{"formula": "NbAs", "sg": "I41md", "case": "unsupported 0.68-nm-thick nanosheet with (112) faces, made, 6 atomic planes, asymmetric terminations, Nb-terminated upper surface with an ordered array of 3.2 N adatoms per nm², 300 K, current parallel to [1-10]", "xc": "PBEsol + non-self-consistent spin-orbit coupling on rescaled r2SCAN geometries", "remark": "not checked against measurements; functionals differ widely on its moments", "ballistic conductance per width [G₀/nm]": 1.77, "ballistic conductance per cross-sectional area [×10¹⁵ S/m²]": 0.203, "ratio to the bulk's ballistic conductance per area": 3.89, "ratio to the bulk's conductivity (at the same constant relaxation time)": 1.10}
{"formula": "fluorinated bixbyite In2O3(111), with 3.4 F per nm²", "case": "ligand transfer F* + AlH(CH3)2 → H* + AlF(CH3)2, which hands H to a top In atom (originally bonded to 3 O and 3 F), 1.78 nm² cell", "xc": "RPBE//r2SCAN+rVV10", "remark": "r2SCAN+rVV10 missed its lab check on barriers; a higher saddle may lie on the way; a lower path may exist; the barrier may be largely the molecule's release from another site", "transition-state energy (relative to the separated reactants) [eV]": -0.38, "reverse barrier (from the adsorbed products) [eV]": 0.42}